At the r²SCAN+rVV10 level, a neutral Sc-on-Mg antisite in Mg3Sc6O (space group R-3m) (40-atom cell, from the pure elements) shows a defect formation energy of -0.1 eV.

According to r²SCAN+rVV10, a neutral Pt-on-Si antisite (next to 3 Ir, 1 Pt and 5 Zr) in Zr2IrPtSi2 (space group Pmn21, orthorhombic) (vs. pure elements, 24 atoms/cell) has a defect formation energy of 1.7 eV.

According to GGA-PBEsol, a neutral Te-on-S antisite (site 1 of 4) in a sheet of Sb6S4Te5 (vs. pure elements, 30 atoms/cell) has a defect formation energy of 0.2 eV.

According to N12, a neutral Pd-on-Fe antisite (site 1 of 4) in Fe15Pd (space group Pm-3m, cubic) (32-atom simulation cell, Fe-rich chemical potentials) (remark: doubtful: it includes the strain energy of another functional's geometry) has a defect formation energy of -0.5 eV.

At the GGA-PBEsol level, a neutral Ni-on-Cd antisite in LuNi4Cd (space group F-43m, cubic) (vs. pure elements, 24 atoms/cell) shows a defect formation energy of 0.9 eV.

According to PET-OMAD-S (machine-learned potential), a neutral missing Cl atom (4-fold site) in Sc4BBrCl4 (space group C2/m, monoclinic) (vs. pure elements, 30 atoms/cell) has a defect formation energy of 4.1 eV.

At the r²SCAN level, a neutral missing Si atom in MgScAu2Si2 (space group P-6m2, hexagonal) (vs. pure elements, 24 atoms/cell) shows a defect formation energy of 1.7 eV.

At the r²SCAN+rVV10 level, a neutral Sc vacancy (site 1 of 4) in Sc4GaAl2N7 (space group Cm) (28-atom cell, from the pure elements) shows a defect formation energy of 10.2 eV.

According to optB88-vdW, a neutral missing S atom (site 7 of 7) in ordered PbSnS1.75Se0.25 (space group Pm, monoclinic) (vs. pure elements, 32 atoms/cell) (remark: doubtful: it includes the strain energy of another functional's geometry) has a defect formation energy of 2.2 eV.

At the LDA level, a neutral Pd vacancy (site 3 of 5) in Pd14SnSb (space group P4/mmm) (32-atom cell, from the pure elements) (remark: doubtful: it includes the strain energy of another functional's geometry) shows a defect formation energy of 1.1 eV.

At the r²SCAN+rVV10 level, a neutral missing Se atom (site 6 of 7) in ordered TiPtSe3.5Te0.5 (space group Pm, monoclinic) (vs. pure elements, 24 atoms/cell) shows a defect formation energy of 2.0 eV.

According to r²SCAN+rVV10, a neutral missing Mg atom (site 2 of 2) in Mg3GeSi4N8 (space group C2, monoclinic) (vs. pure elements, 32 atoms/cell) (remark: doubtful: it includes the strain energy of another functional's geometry) has a defect formation energy of 1.9 eV.

At the vdW-DF2 level, a neutral Fe-on-Cu antisite in Sc8FeCu2 (space group C2/m) (33-atom cell, from the pure elements) (remark: doubtful: it includes the strain energy of another functional's geometry) shows a defect formation energy of 0.2 eV.

At the GGA-PBEsol level, a neutral missing Cs atom (14-fold site) in Cs2PtP2 (space group Cmcm, orthorhombic) (vs. pure elements, 30 atoms/cell) shows a defect formation energy of 1.4 eV.

At the r²SCAN level, a neutral missing Al atom in Ta2PdAl3 (space group P63/mmc, hexagonal) (vs. pure elements, 36 atoms/cell) shows a defect formation energy of 3.0 eV.

According to GGA-PBEsol, a neutral missing Hf atom (site 2 of 2) in ordered Hf0.75Ti0.25C (space group Pmmm, orthorhombic) (vs. pure elements, 32 atoms/cell) has a defect formation energy of 9.5 eV.

At the TPSS level, a neutral Hf vacancy (site 1 of 2) in Pb3Hf2SnO9 (space group P3m1) (30-atom cell, from the pure elements) (remark: doubtful: it includes the strain energy of another functional's geometry) shows a defect formation energy of 15.7 eV.

At the GGA-PBEsol level, a neutral Mn vacancy in TiMnO4 (space group P2/c) (24-atom cell, from the pure elements) (remark: not the ground state) shows a defect formation energy of 8.0 eV.

According to GGA-PBEsol, a neutral H interstitial defect in CsCdN3O6 (space group R3, rhombohedral) (vs. pure elements, 33 atoms/cell) has a defect formation energy of 0.7 eV.

At the r²SCAN level, a neutral Rb vacancy in Rb2NbSeCl5 (space group I4mm) (36-atom cell, from the pure elements) shows a defect formation energy of 5.0 eV.

At the WC level, a neutral missing Cu atom in CsCuSe4 (space group P212121, orthorhombic) (vs. pure elements, 48 atoms/cell) (remark: doubtful: it includes the strain energy of another functional's geometry) shows a defect formation energy of 0.9 eV.

At the LDA level, a neutral missing Pd atom in V6CoPd (space group Pm-3, cubic) (vs. pure elements, 32 atoms/cell) (remark: doubtful: it includes the strain energy of another functional's geometry) shows a defect formation energy of 4.0 eV.

According to rev-vdW-DF2, a neutral Ni-on-Rh antisite (site 1 of 3) in Nb2Rh3Ni3 (space group Pmmm, orthorhombic) (vs. pure elements, 32 atoms/cell) (remark: doubtful: it includes the strain energy of another functional's geometry) has a defect formation energy of 0.3 eV.

At the GGA-PBEsol level, a neutral Li interstitial defect in ordered CdS0.5Se0.5 (space group Cm, monoclinic) (vs. pure elements, 32 atoms/cell) shows a defect formation energy of -0.2 eV.